Simulation summary

Q: What does LDA give for an O_{N} center (site 2 of 2) in β-N4Si3 (1 in 16) (remark: doubtful)?
A: The net spin moment of the cell is 0.033 μB and the largest spin moment on one atom is 0.003 μB.

Q: What does BLYP give for O4RhTa(110) (I41md, #109) (7.1 Å film)?
A: The electron affinity is 6.01 eV.

Task: estimate the PBE result for GeSc2Te4(100) (I-4m2, #119) (14.6 Å film).
Answer: electron affinity 4.25 eV

Task: estimate the PBEsol result for Cs2SBr3I3 (R3m) (remark: doubtful).
Answer: mean electron mass 0.29 electron masses

Task: estimate the PET-MAD-S 1.6 (machine-learned potential) result for Ni2S2Tl(101) (I4/mmm, #139) (3.6 Å film).
Answer: surface energy 0.40 J/m²

Task: estimate the PBEsol result for a Pb_{Ca} center in BaCaO6Ti2 (Pmm2, #25) (1 in 4) (remark: doubtful: it includes the strain energy of another functional's geometry).
Answer: substitution energy 4.15 eV

Task: estimate the HSE06 result for OsSe2 (Pnnm, #58).
Answer: calculated band gap 1.00 eV

Q: What does PBEsol give for ε-FeSi-type NiSi(001) (8.9 Å film)?
A: The density of states within about 0.2 eV of the Fermi level is 0.313 states/eV per atom.